{"formula": "AlSiP", "sg": "Pmn2_1, orthorhombic", "xc": "HSE06 with spin-orbit coupling where it matters, averaged at 300 K, over all directions", "direction-averaged hole mass from HSE06 [m0]": 0.36}
{"formula": "Cu2O3", "sg": "Fdd2, orthorhombic", "case": "temperature: 300, grain: 50", "xc": "r2SCAN+U", "lattice thermal conductivity along the most conductive direction at room temperature (BTE, r2SCAN+U) [W/mK]": 38.82, "average κ_L at room temperature without isotope scattering (r2SCAN+U, phonon BTE) [W/mK]": 30.22, "4-phonon to total scattering rate ratio τ_4ph⁻¹/τ_tot⁻¹ for heat-carrying modes (phonon BTE, r2SCAN+U, 300 K) [%]": 5.0, "phonon mean free path at 50% cumulative lattice thermal conductivity at room temperature (BTE, r2SCAN+U) [nm]": 102.7, "κ_L along a at room temperature (BTE, r2SCAN+U) [W/mK]": 31.35, "b-axis κ_L at room temperature from the phonon BTE with r2SCAN+U [W/mK]": 38.82}
{"formula": "LiPa2Os4Sn", "sg": "P4/mmm, tetragonal", "xc": "r²SCAN", "magnetic moment [μ_B/atom]": 0.00}
{"formula": "Au4WO5", "sg": "I-4, tetragonal", "case": "(332) slab", "xc": "r2SCAN+U", "surface energy [J m⁻²]": 0.40}
{"formula": "Tl2Pb3O4", "sg": "C2/c, monoclinic", "case": "temperature: 300", "xc": "r²SCAN", "lattice thermal conductivity along [001] at room temperature obtained by solving the BTE with r2SCAN force constants [W/mK]": 1.22}
{"formula": "Ti3Mo4C7", "sg": "P3m1", "case": "(01-12) surface", "xc": "r²SCAN", "surface energy [J m⁻²]": 2.79}
{"formula": "BeTi2O5", "sg": "Cmcm, orthorhombic", "xc": "r²SCAN", "magnetic moment [μ_B/atom]": 0.00}
{"formula": "HfZr3O8", "sg": "P-43m, cubic", "xc": "r²SCAN", "heat of formation [eV/atom]": -3.72}
{"formula": "Zn2PtO3", "sg": "P-4m2, tetragonal", "xc": "r²SCAN", "cell volume per atom [Å³ per atom]": 12.2}
{"formula": "NaYB8", "sg": "Cmmm, orthorhombic", "case": "(221) slab", "xc": "r²SCAN", "work function φ [eV]": 3.51}
{"formula": "CaIr6Si4", "sg": "P-6m2, hexagonal", "xc": "r²SCAN", "G [GPa]": 111, "Young's modulus E [GPa]": 289}
{"formula": "Ag3AuGa4Te8", "sg": "P1, triclinic", "xc": "r2SCAN+rVV10", "ρ [g/cc]": 6.30, "formation energy ΔE_cp relative to the most competing phases [meV/atom]": 16, "E_coh [eV/atom]": 3.12}